Task: estimate the HSE06 result for the C_Ge defect (next to 2 Ge, 2 Ta and 7 V) in hexagonal Ta3V7Ge6 [P-62m, #189] (1-in-12 replacement).
Answer: ΔE_sub 1.7 eV

Q: What does PBEsol give for orthorhombic Cs3RbBr4F4 [Amm2, #38]?
A: The G_H is 7.74 GPa, the polycrystalline Young's modulus (Hill) is 20.56 GPa, the highest phonon frequency at q = 0 for the cell used in the calculation is 286.2 cm⁻¹, the formation energy referenced to the I4/mmm phases of RbBrF and CsBrF is 4.257 meV/atom, the Poisson's ratio (Hill) is 0.328 and the longitudinal acoustic velocity (polycrystalline average) is 2.689 km s⁻¹.